Simulation summary

Q: What does r²SCAN give for KAgGa2S4 (space group I-42m, #121)?
A: The E_form is -0.8 eV atom⁻¹.

Task: estimate the r²SCAN+D3(BJ) result for Ag2HgSnS2Te2 (space group Fmm2).
Answer: E_form -0.2 eV atom⁻¹

Task: estimate the BEEF-vdW result for Fr3YF6 (space group I4/m, #87).
Answer: E_form -3.4 eV atom⁻¹

Task: estimate the GGA-PBEsol result for RhCoAl2 (space group Fm-3m, #225).
Answer: E_form -0.8 eV atom⁻¹

Task: estimate the r²SCAN+rVV10 result for Cr4Te5Se3 (space group R3, #146).
Answer: E_form -0.4 eV atom⁻¹

Q: What does WC give for Ta2WNb2 (space group I4mm, #107) (remark: doubtful: it includes the strain energy of another functional's geometry)?
A: The E_form is 0.0 eV atom⁻¹.

Task: estimate the LDA result for MgBe4SSe4 (space group I-4m2) (remark: doubtful: it includes the strain energy of another functional's geometry).
Answer: E_form -0.9 eV atom⁻¹

Task: estimate the r²SCAN result for GaAl6Sb3As4 (space group C2/m, #12).
Answer: E_form -0.1 eV atom⁻¹

Q: What does HSE06 give for LaY2LuO6 (space group P3m1)?
A: The E_form is -3.6 eV atom⁻¹.

Q: What does r²SCAN give for AgSb3S6 (space group C2/m, #12)?
A: The E_form is -0.2 eV atom⁻¹.

Task: estimate the r²SCAN result for Ba2CdBiAs (space group Cmc2_1, #36).
Answer: E_form -1.1 eV atom⁻¹

Task: estimate the SCAN result for monoclinic Ba2BiTaO6 (remark: doubtful: it includes the strain energy of another functional's geometry).
Answer: E_form -2.8 eV atom⁻¹

Task: estimate the LDA result for Ag2CS3 (space group P2_1/m, #11) (remark: doubtful: it includes the strain energy of another functional's geometry).
Answer: E_form 0.1 eV atom⁻¹

Q: What does PET-MAD-S 1.6 (machine-learned potential) give for tin(IV) sulfide (space group Pna2_1, #33)?
A: The E_form is -0.4 eV atom⁻¹.
In experiments on SnS2 (hexagonal, P-3m1), the formation enthalpy is -153.6 kJ/mol (298.15 K).

Task: estimate the r²SCAN+SOC result for SrCaRu2P2 (space group Imma, #74) (remark: doubtful: it includes the strain energy of another functional's geometry).
Answer: E_form -0.9 eV atom⁻¹

Q: What does GGA-PBEsol give for HfWB2 (space group Amm2)?
A: The E_form is -0.7 eV atom⁻¹.

Q: What does PET-OMat-S (machine-learned potential) give for VPd2Cu (space group I4/mmm, #139)?
A: The E_form is -0.2 eV atom⁻¹.

Q: What does SevenNet-0 (machine-learned potential) give for AlSbF6 (space group C2/m, #12)?
A: The E_form is -2.9 eV atom⁻¹.

Q: What does GGA-PBEsol give for RuZnGaAl (space group F-43m, #216)?
A: The E_form is -0.1 eV atom⁻¹.

Task: estimate the HSE06 result for Li3H2F (space group Immm, #71).
Answer: E_form -1.3 eV atom⁻¹

Task: estimate the GGA-PBEsol result for TiSi3C4 (space group Amm2, #38).
Answer: E_form -0.1 eV atom⁻¹

Q: What does AM05 give for MnCuGa (space group P63/mmc) (remark: doubtful: it includes the strain energy of another functional's geometry)?
A: The E_form is -0.1 eV atom⁻¹.

Q: What does SevenNet-0 (machine-learned potential) give for Ba2BiSbO6 (space group R-3, #148)?
A: The E_form is -2.1 eV atom⁻¹.

Q: What does AM05 give for MoPt5 (space group P-62m, #189) (remark: doubtful: it includes the strain energy of another functional's geometry)?
A: The E_form is -0.2 eV atom⁻¹.